Computed values

| Compound | Space group | Functional | Calculated band gap [eV] |
|---|---|---|---|
| Na3As | P63/mmc | HSE | 0.74 |
| NiPt₆Cu₅ | P2/m, No. 10 | r²SCAN | 0.00 |
| HfZrTiAg | P4mm, No. 99 | r²SCAN | 0.00 |
| SrBr2·6H2O | P321 | HSE | 5.47 |